Computed values

DFT (PBEsol) predicts that a neutral vacant germanium site (site 1 of 2) in Ge2N4Sn in P21/m, #11 (28 atoms per supercell, pure elements as reference) has a defect formation energy of 9.22 eV.
DFT (LDA) gives a neutral vacant chlorine site in a sheet of chromium(III) oxychloride (CrOCl) (24 atoms per supercell, pure elements as reference) a defect formation energy of 3.11 eV.
DFT (PBEsol) gives the neutral vacancy in body-centered cubic tantalum (32 atoms per supercell, pure elements as reference) a defect formation energy of 3.03 eV. As measured, Ta (Im-3m) has a vacancy formation energy of 2.9 eV.
DFT (r2SCAN) gives a neutral arsenic antisite on the indium site in CuPt-type In0.5Ga0.5As (28 atoms per supercell, pure elements as reference) (remark: doubtful) a defect formation energy of 1.78 eV.
DFT (PBEsol) predicts that a neutral vacant silver site in AgCa in Cmcm, #63 (24-atom supercell, Ca-rich conditions) has a defect formation energy of 0.37 eV.
DFT (r2SCAN) gives a neutral vacant silicon site (site 2 of 5) in ordered Si2.5Ge0.5N4 in Pm, #6 (28 atoms per supercell, pure elements as reference) a defect formation energy of 11.98 eV.
DFT (LDA) predicts that a neutral tungsten antisite on the molybdenum site in ordered W0.5Mo0.5STe in P3m1, #156 (24 atoms per supercell, pure elements as reference) (remark: doubtful: it includes the strain energy of another functional's geometry) has a defect formation energy of 0.42 eV.
MACE-MPA-0 (machine-learned potential) predicts that a neutral Te vacancy (site 2 of 2) in In4Te2SeS in P3m1 (32-atom cell, from the pure elements) (remark: doubtful: it includes the strain energy of another functional's geometry) has a defect formation energy of 1.43 eV.
DFT (PBEsol) gives a neutral vacant germanium site in ordered Sn0.5Ge0.5O2 in Cmmm, #65 (24 atoms per supercell, pure elements as reference) a defect formation energy of 11.64 eV.
DFT (PBEsol) predicts that a neutral Ge-on-Sn antisite in Si3Ge2Sn in P3m1 (24-atom cell, from the pure elements) has a defect formation energy of -0.32 eV.
DFT (PBE) gives a neutral vacant arsenic site in NiAs-type aluminum arsenide (72-atom supercell, As-rich conditions) (remark: doubtful: it includes the strain energy of another functional's geometry) a defect formation energy of 1.33 eV.
DFT (PBEsol) gives a neutral vacant titanium site in O6PbSrTi2 in Pmm2, #25 (30 atoms per supercell, pure elements as reference) (remark: doubtful: it includes the strain energy of another functional's geometry) a defect formation energy of 13.99 eV.
DFT (PBE) gives the neutral germanium self-interstitial in germanium (Ge) in R-3m, #166 (referenced to the elemental phases, 32 atoms per supercell, biaxial ε∥ = +2% in (111)) (remark: doubtful) a defect formation energy of 2.89 eV.
WC predicts that a neutral H interstitial in PbGeO3 in C2/m (30-atom cell, from the pure elements) (remark: doubtful: it includes the strain energy of another functional's geometry) has a defect formation energy of -0.01 eV.
r2SCAN+D3(BJ)-ATM predicts that a neutral vacant sulfur site (site 1 of 3) in S3SeSnTi in P3m1, #156 (referenced to the elemental phases, 24 atoms per supercell, biaxial ε∥ = +1.6% in (0001)) (remark: doubtful: it includes the strain energy of another functional's geometry) has a defect formation energy of 2.07 eV.
PBE+D3(BJ) gives a neutral vacant iodine site (site 2 of 4) in Br2I4Pb2Sn in P3m1, #156 (36 atoms per supercell, pure elements as reference) a defect formation energy of 2.70 eV.